Formula	Case	Functional	Mean Bader charge of Zn [e]	Mean Bader charge of Mg [e]	Mean Bader charge of O [e]	Mean Bader charge of Se [e]
Se-substituted zinc blende Zn₀.₆₇Mg₀.₃₃O (2.08% of anion sites)	σ = 0, single SQS configuration, Zn₃₂Mg₁₆O₄₇Se	r2SCAN+rVV10	1.25	1.73	-1.42	-0.90